DFT results

## NiIr₅Se₈ (F4̄3m)
r²SCAN results
volumetric mass density: 10.10 g/cm³
⟨d_NN⟩: 2.394 Å
lattice parameter along the a axis: 10.28 Å
d_avg (Ir site to first-shell neighbours): 2.481 Å

## Mo2NbW5 (Cmmm)
r²SCAN results
volumetric mass density: 15.55 g/cm³
⟨d_NN⟩: 2.744 Å
lattice parameter along the a axis: 6.354 Å
unit cell dimension b: 12.73 Å
c lattice constant: 6.356 Å
avg. NN distance at the Mo site (8 neighbors): 2.749 Å

## RhRu₂Fe (I4̄m2)
PBEsol results
remark: not the ground state
volumetric mass density: 11.67 g/cm³
⟨d_NN⟩: 2.622 Å
lattice parameter along the a axis: 3.708 Å
c lattice constant: 7.471 Å
avg. NN distance at the Ru site (12 neighbors): 2.628 Å

## MoV₂S₈ (Cmm2)
r²SCAN results
volumetric mass density: 2.513 g/cm³
⟨d_NN⟩: 2.149 Å
lattice parameter along the a axis: 4.400 Å
unit cell dimension b: 22.39 Å
c lattice constant: 6.093 Å
d_avg (S site to first-shell neighbours): 2.276 Å

## Pt₃Co₇Fe₂ (Cm)
PBEsol results
volumetric mass density: 12.88 g/cm³
⟨d_NN⟩: 2.446 Å
lattice parameter along the a axis: 13.20 Å
unit cell dimension b: 2.617 Å
c lattice constant: 8.283 Å
cell angle beta (conventional cell): 90.00 deg

## CuAsSe₄ (C2/c)
PBEsol results
volumetric mass density: 5.158 g/cm³
⟨d_NN⟩: 2.321 Å
lattice parameter along the a axis: 9.177 Å
unit cell dimension b: 7.673 Å
c lattice constant: 8.427 Å
cell angle beta (conventional cell): 99.58 deg

## P₂SeS₂O₂ (C2/c)
r²SCAN+D3(BJ) results
volumetric mass density: 2.793 g/cm³
⟨d_NN⟩: 1.771 Å
lattice parameter along the a axis: 15.56 Å
unit cell dimension b: 4.862 Å
c lattice constant: 7.856 Å
cell angle beta (conventional cell): 108.4 deg

## NiCo₂Ti₃Si₃ (Amm2)
r²SCAN results
volumetric mass density: 5.831 g/cm³
⟨d_NN⟩: 2.399 Å
lattice parameter along the a axis: 3.694 Å
unit cell dimension b: 10.35 Å
c lattice constant: 6.024 Å
avg. NN distance at the Ni site (12 neighbors): 2.629 Å